According to r²SCAN, substitutional O on the N site (site 3 of 6) in Ta5W2CN6 (space group P3m1) (x_O = 16.7%) has a near-Fermi-level density of states (DOS, window half-width ≈ 0.4 eV) of 0.298 states/eV per atom.
According to HSEsol, intermetallic MoPtNi2 (space group Pnma) has a near-Fermi-level density of states (DOS, window half-width ≈ 0.4 eV) of 0.514 states/eV per atom.
According to optB88-vdW, Sr3Ca5 (space group Cmmm) has a near-Fermi-level density of states (DOS, window half-width ≈ 0.4 eV) of 1.328 states/eV per atom.
At the HSE06 level, substitutional Pt on the Ni site in intermetallic Ir2NiCu2Al3 (space group Cmm2) (sublattice concentration 1/4) shows a near-Fermi-level density of states (DOS, window half-width ≈ 0.4 eV) of 0.315 states/eV per atom.
According to HISS, a neutral Te vacancy (site 1 of 2) in Ag2SnGeTe4 (space group Fmm2) (32-atom cell) has a near-Fermi-level density of states (DOS, window half-width ≈ 0.4 eV) of 0.024 states/eV per atom.
According to vdW-DF3-opt1, lanthanum platinum selenide (La6PtSe5) (space group C2/m) has a near-Fermi-level density of states (DOS, window half-width ≈ 0.4 eV) of 0.601 states/eV per atom.
According to HSE06, a neutral Ta monovacancy (next to 4 Ta and 4 W) in intermetallic Ta3W (space group P4/mmm) (32-atom simulation cell) (remark: doubtful: the average over energy may be far from the value at the Fermi level itself, and can even change the other way) has a near-Fermi-level density of states (DOS, window half-width ≈ 0.4 eV) of 0.802 states/eV per atom.
At the rev-vdW-DF2 level, substitutional Ag on the Mg site in intermetallic MgCuIn4 (space group I4/mcm) (sublattice concentration 1/4) (remark: doubtful) shows a near-Fermi-level density of states (DOS, window half-width ≈ 0.4 eV) of 0.329 states/eV per atom.